At the PBEsol on HSE06 geometries level, the mean line of the regular Ga atoms inside the Al0.25Ga0.75As in a stack of coherently strained Al0.25Ga0.75As on GaAs(001) (remark: one small model of the interface; the alloy is an ordered stand-in) shows an RMS deviation of per-atom initial-state Ga 2p shifts from their mean of 0.00 eV. According to PBEsol on HSE06 geometries, the mean line of the regular Ga atoms inside the GaN in a stack of Al2SiO5 layer on the (0001) surface of GaN (remark: one small model of the interface) has an RMS deviation of per-atom initial-state Ga 2p shifts from their mean of 0.05 eV. According to PBEsol on HSE06 geometries, the mean line of the regular Ga atoms inside the amorphous InGaZnO4 in a stack of Al2O3 on InGaZnO4 (both amorphous) (remark: one small model of the interface) has an RMS deviation of per-atom initial-state Ga 2p shifts from their mean of 0.19 eV. At the PBEsol on HSE06 geometries level, the mean line of the regular Ga atoms inside the GaAs in a stack of HfO2/GaAs(001) stack (Ga-terminated substrate) (remark: one small model of the interface) shows an RMS deviation of per-atom initial-state Ga 2p shifts from their mean of 0.05 eV.